{"compound": "tetragonal Sr2ZnN2", "space_group": "I4/mmm", "system": "calculated at 600 K", "method": "r2SCAN meta-GGA", "percentage ratio of third-order to harmonic forces under classical thermal sampling": 26, "four-phonon scattering as a percentage of all scattering of heat-carrying phonons": 13, "tunnelling contribution as a percentage of thermal conductivity": 7}